Computed values

transition-state theory with Eckart tunneling on CCSD(T)//ωB97X-D3(BJ) predicts that MoI$_4$ + CH$_4$ → MoH(CH$_3$)I$_4$ (gas phase, oxidative addition) (remark: the same calculation in ωB97M-V missed its lab check on rates; needs a change of spin, so may be far slower; may be far slower at low pressure; a path in another spin may be far faster; its basis overbinds saddles with such heavy atoms, so the barrier is probably too low) has a log₁₀ k$_∞$ at 100 °C (singlet PES, k$_∞$ in cm³ molec⁻¹ s⁻¹) of -39.0, a log₁₀ k$_∞$ at 200 °C (singlet PES, k$_∞$ in cm³ molec⁻¹ s⁻¹) of -33.4, a log₁₀ k$_∞$ at 300 °C (singlet PES, k$_∞$ in cm³ molec⁻¹ s⁻¹) of -29.7 and a log₁₀ k$_∞$ at 400 °C (singlet PES, k$_∞$ in cm³ molec⁻¹ s⁻¹) of -27.1.